First-principles data

r2SCAN run on orthorhombic In2Ca5Sb6 (Pbam) finished: formation enthalpy = -0.94 eV/atom
r2SCAN+rVV10 run on tetragonal SnK2Te5 (I4/mcm) finished: formation enthalpy = -0.65 eV/atom
r2SCAN+rVV10 run on tetragonal Pt4Th3Sb4 (I-42m) finished: formation enthalpy = -0.97 eV/atom
r2SCAN+rVV10 run on monoclinic mercurous sulfate (Hg2SO4) (P2/c) finished: formation enthalpy = -1.08 eV/atom; vs experiment: formation enthalpy = -741.99 kJ/mol, or -1.0986 eV/atom (298 K)
PBE run on tetragonal CuAc2 (I4/mmm) finished: formation enthalpy = -0.04 eV/atom
HSE06 run on matlockite lead chlorofluoride finished: formation enthalpy = -1.85 eV/atom; vs experiment: formation enthalpy = -534.7 kJ/mol (298 K)
r2SCAN+rVV10 run on AgBSe2 (I-42d) finished: formation enthalpy = -0.13 eV/atom
r2SCAN run on tetragonal Nb3Cu2Li7S12 (P-42m) finished: formation enthalpy = -1.17 eV/atom